## freestanding HfO2 membrane with (101) faces and 8 cation layers, derived from the tetragonal P42/nmc polymorph, indexed on a 3.6 × 3.6 × 5.2 Å cell, bare
r2SCAN+rVV10 results
remark: the same calculation in HSE06 missed its lab check; the k-mesh can miss a band edge
IP (bulk VBM, average of both sides): 7.64 eV

## polar o-phase (Pca21) Hf0.5Zr0.5O2 (101) film with 8 layers of metal ions and vacuum on both sides, polar axis c, Hf and Zr in alternate planes, with 1 × (O replaced by NH) on each face per 37 Å² cell
one-shot HSE06 on r2SCAN+rVV10 orbitals and geometries results
remark: not checked against measurements; sensitive to the arrangement of H; the k-mesh can miss a band edge
ionization potential (IP) on the positive-polarization side: 5.38 eV
ionization potential of the negatively polarized surface: 6.98 eV
electron affinity E_vac − E_C on the side with positive bound polarization charge: 1.34 eV
E_vac − E_CBM at the negative polar face: 2.94 eV
computed VBM–CBM gap (counting any surface states): 4.0 eV